First-principles data

Within PBE0-D3(BJ), gaseous [Zr(iPr)4]2 is found to have a minimum Zr-C distance from the central atom to a ligand of 2.233 angstrom, a longest Zr-C bond length, centre to ligand of 2.248 angstrom, an intrinsic atomic orbital charge on the central Zr of 1.40 e, an atoms-in-molecules (AIM) charge of the central Zr atom of 2.14 e and a d(M···M), M = central atom of 4.970 angstrom.
Within ωB97X-D3(BJ), gaseous ZrCpMe3⁻ (doublet, anion of: (cyclopentadienyl)trimethylzirconium) is found to have a minimum center–ligand bond length r(Zr–C) of 2.315 angstrom, a longest Zr–C distance from the central atom to a ligand of 2.627 angstrom, a smallest C–Zr–C valence angle of 90 °, a largest angle subtended at Zr by two C atoms of 117 °, a narrowest C-Zr-Cp angle of 108 ° and a maximum C–Zr–Cp_cent angle of 144 °.
Within ωB97X-D3(BJ), gaseous Zr(MeCp)2⁺ (doublet, cation of: bis(methylcyclopentadienyl)zirconium) is found to have a minimum center–ligand bond length r(Zr–C) of 2.394 angstrom, a longest Zr–C distance from the central atom to a ligand of 2.484 angstrom and a MeCp-Zr-MeCp angle of 139 degrees.
Within ωB97X-D3(BJ), gaseous Zr(MeCp)⁺ (triplet, cation of: (methylcyclopentadienyl)zirconium) is found to have a minimum center–ligand bond length r(Zr–C) of 2.359 angstrom and a longest Zr–C distance from the central atom to a ligand of 2.451 angstrom.
Within ωB97X-D3(BJ), gaseous Zr(allyl)Cl3⁻ (doublet, anion of: (allyl)trichlorozirconium) is found to have a minimum center–ligand bond length r(Zr–C) of 2.336 angstrom, a longest Zr–C distance from the central atom to a ligand of 2.362 angstrom, a minimum center–ligand bond length r(Zr–Cl) of 2.428 angstrom, a longest Zr–Cl distance from the central atom to a ligand of 2.460 angstrom, a smallest Cl–Zr–Cl valence angle of 98 ° and a largest angle subtended at Zr by two Cl atoms of 110 °.
Within ωB97X-D3(BJ), gaseous Zr(MeCp)2(OMe)⁻ (singlet, anion of: methoxobis(methylcyclopentadienyl)zirconium) (remark: more diffuse functions might bind the anion more) is found to have a minimum center–ligand bond length r(Zr–C) of 2.368 angstrom, a longest Zr–C distance from the central atom to a ligand of 2.605 angstrom, a d(Zr–O) of 2.023 angstrom, a MeCp-Zr-MeCp angle of 132 degrees, a smallest MeCp-Zr-O angle of 109 degrees and a largest MeCp-Zr-O angle of 119 degrees.
gaseous ZrCp(NH2)2 (name: diamido(cyclopentadienyl)zirconium) was studied in ωB97X-D3(BJ), where its minimum center–ligand bond length r(Zr–C) equals 2.470 angstrom, its longest Zr–C distance from the central atom to a ligand equals 2.540 angstrom, its distance from central Zr to ligand N equals 2.065 angstrom, its θ_min(Cp–Zr–N) equals 116 °, its largest cyclopentadienyl–Zr–N angle equals 126 ° and its N-Zr-N bond angle equals 117 °.
Within PBE0-D3(BJ), gaseous ZrCp2I2 is found to have a minimum Zr-C distance from the central atom to a ligand of 2.477 angstrom, a longest Zr-C bond length, centre to ligand of 2.530 angstrom, a d_Zr-I (central atom-ligand bond) of 2.815 angstrom, an intrinsic atomic orbital charge on the central Zr of 1.06 e and an atoms-in-molecules (AIM) charge of the central Zr atom of 2.01 e.
gaseous ZrCpF3⁺ (doublet, cation of: (cyclopentadienyl)trifluorozirconium) was studied in ωB97X-D3(BJ), where its minimum center–ligand bond length r(Zr–C) equals 2.603 angstrom, its longest Zr–C distance from the central atom to a ligand equals 2.658 angstrom, its distance from central Zr to ligand F equals 1.877 angstrom, its θ_min(Cp–Zr–F) equals 106 °, its largest cyclopentadienyl–Zr–F angle equals 113 ° and its smallest F–Zr–F valence angle equals 109 °.
gaseous ZrCpBr3 was studied in PBE0-D3(BJ), where its minimum Zr-C distance from the central atom to a ligand equals 2.481 angstrom, its longest Zr-C bond length, centre to ligand equals 2.490 angstrom, its d_Zr-Br (central atom-ligand bond) equals 2.505 angstrom, its intrinsic atomic orbital charge on the central Zr equals 1.15 e and its atoms-in-molecules (AIM) charge of the central Zr atom equals 2.17 e.
gaseous ZrCp2F2 was studied in PBE0-D3(BJ), where its minimum Zr-C distance from the central atom to a ligand equals 2.522 angstrom, its longest Zr-C bond length, centre to ligand equals 2.546 angstrom, its d_Zr-F (central atom-ligand bond) equals 1.937 angstrom, its intrinsic atomic orbital charge on the central Zr equals 1.61 e and its atoms-in-molecules (AIM) charge of the central Zr atom equals 2.41 e.
gaseous ZrCpH⁻ (quartet, anion of: (cyclopentadienyl)hydridozirconium) was studied in ωB97X-D3(BJ) (remark: a ground state's spin is unsure), where its minimum center–ligand bond length r(Zr–C) equals 2.442 angstrom, its longest Zr–C distance from the central atom to a ligand equals 2.476 angstrom, its distance from central Zr to ligand H equals 2.024 angstrom and its ∠Cp–Zr–H equals 171 °.
Within ωB97X-D3(BJ), gaseous Zr(CF3)(OMe)3⁺ (doublet, rearranged, cation of: trimethoxo(trifluoromethyl)zirconium) is found to have a d_min(Zr–C) of 2.491 angstrom and a d_min(Zr–O) of 1.887 angstrom.
gaseous Zr(MeCp)Me⁺ (doublet, cation of: methyl(methylcyclopentadienyl)zirconium) was studied in ωB97X-D3(BJ), where its minimum center–ligand bond length r(Zr–C) equals 2.149 angstrom, its longest Zr–C distance from the central atom to a ligand equals 2.450 angstrom and its C-Zr-MeCp angle equals 110 degrees.
Within PBE0-D3(BJ), gaseous ZrCp2(OtBu)2 is found to have a minimum Zr-C distance from the central atom to a ligand of 2.565 angstrom, a longest Zr-C bond length, centre to ligand of 2.583 angstrom, a d_Zr-O (central atom-ligand bond) of 1.931 angstrom, an intrinsic atomic orbital charge on the central Zr of 1.44 e and an atoms-in-molecules (AIM) charge of the central Zr atom of 2.39 e.
gaseous Zr(CH3)2Cp2 was studied in PBE0-D3(BJ), where its minimum Zr–C distance between the central atom and the ligands equals 2.269 angstrom, its longest Zr-C bond length from the central atom to a ligand equals 2.544 angstrom, its IAO charge on the central Zr equals 1.31 e and its QTAIM charge on the central Zr atom equals 2.10 e.